Simulation summary

VASP (PBEsol with hybrid band edges) run on WSe2, doped with 10^17.1 cm⁻³ As, grown at 1100 °C with anion share 0.3 and 10^−3.5 bar of hydrogen, annealed at 425 °C (remark: an upper limit) finished: compensating charge density (log10 of the value in cm⁻³) = 12
HSE (25% exact exchange, 33% in cubic BN) defect energies in mass action run on beryllium-doped BAs with a dopant concentration of 10^19.3 cm⁻³, annealed at 750 °C after growth at 750 °C, an anion share of 1 and a hydrogen partial pressure of 10^−2 bar (remark: an upper limit) finished: compensating charge density (log10 of the value in cm⁻³) = 12
VASP (PBEsol with hybrid band edges) run on WSe2:Ta ([Ta] = 10^20.7 cm⁻³, growth temperature 1100 °C, anion share 0.55) (remark: an upper limit) finished: compensating charge density (log10 of the value in cm⁻³) = 12
HSE06 defect energies in mass action run on aluminum-doped 4H-SiC with a doping concentration of 10^17.3 cm⁻³, grown at 1600 °C and anion share 1 (remark: an upper limit) finished: compensating charge density (log10 of the value in cm⁻³) = 12
HSE (33% exact exchange) defect energies in mass action run on GaAs with 50% GaP, doped with 10^17.45 cm⁻³ Zn, grown at 550 °C with anion share 0.45 and 10^−1 bar of hydrogen, annealed at 550 °C (remark: an upper limit) finished: compensating charge density (log10 of the value in cm⁻³) = 12
VASP (PBEsol) run on diamond (C) with 10^19.3 cm⁻³ of boron incorporated during growth at 1700 °C (remark: an upper limit) finished: compensating charge density (log10 of the value in cm⁻³) = 12
HSE (33% exact exchange) defect energies with mass action run on CuAlS2 with 10^18.8 sodium dopant atoms per cubic centimetre, synthesized at 700 °C with the anion share set to 1 and the copper share to 0.5 finished: compensating charge density (log10 of the value in cm⁻³) = 15.91, solute supersaturation Δμ = 0.0552 eV
VASP (PBEsol) run on CuGaS2 with 10^15 beryllium dopant atoms per cubic centimetre, synthesized at 950 °C with the anion share set to 1 and the copper share to 1 finished: compensating charge density (log10 of the value in cm⁻³) = 18.15, common logarithm of the solubility per cubic centimeter = 20.73, solute supersaturation Δμ = -1.41 eV